Computed values

* Co(0001) (clean surface), surface Co atom (bonded to 9 Co, and to N of the adsorbate; 0.2 Å above the adsorbate-free surface's top heavy atom; one of 3 alike) beside adsorbed atomic N, adsorbate coverage of 1.19 per nm²: PBEsol ΔSCF on r2SCAN+rVV10 geometries (remark: about the mean of a spin-split line) core-level Co 2p3/2 binding-energy shift (relative to the substrate's own line) 0.03 eV